DFT results

compound, symmetry, case, functional, result
Li2TeIBr5, #8, under uniaxial strain of +1% in the [100] direction, HSE06+D3, calculated min. direct gap 2.813 eV; E_strain 0.272 meV atom⁻¹; axial stress under uniaxial loading (tensile positive) 0.299 GPa
Cu2In4SbPS4, C222, -, PET-OMat-S (machine-learned potential), enthalpy of formation -0.33 eV/atom